Calculated properties

Formula & Space group & Method & Remark & Result \\
\hline
Cr₄GaGeC₂ & #187 & DFT (r2SCAN) & - & electron occupation of the 3d subshell per chromium atom 5.0; occupied Cr 3d band centre relative to EF -2.70 eV; electron occupation of the 4s subshell per gallium atom 1.2; occupied Ga 4s band centre relative to EF -6.44 eV; electron occupation of the 4p subshell per gallium atom 2.2; occupied Ga 4p band centre relative to EF -3.39 eV \\
zirconium gallium antimonide (ZrGaSb) & #43 & DFT (r2SCAN) & - & zz component of the Zr electric-field-gradient tensor in its principal axis system -2.56 ×10²¹ V/m²; EFG asymmetry (Zr) 0.08; magnitude of the Zr quadrupole coupling constant 10.9 MHz; frequency of the uppermost Zr NQR line 3.27 MHz; zz component of the Ga electric-field-gradient tensor in its principal axis system -7.20 ×10²¹ V/m²; EFG asymmetry (Ga) 0.69 \\
Nb3VSe8 & R-3m & r2SCAN+rVV10 & metallic, and in good metals electrons carry most of the heat & B/G 1.76; longitudinal sound velocity vL 3.36 km s⁻¹; shear sound velocity 1.91 km s⁻¹; Debye-averaged speed of sound 2.12 km s⁻¹; θD 224 K; amorphous limit of the lattice thermal conductivity 0.50 W/(m K) \\
RbIn2TaCl8 & P2/m & r2SCAN+SOC & - & valence-band spin splitting 0.00 meV; valence-band linear Rashba/Dresselhaus spin-splitting coefficient 0.00 eV Å; spin splitting ΔCB 0.00 meV; linear spin-splitting coefficient of the conduction band 0.00 eV Å \\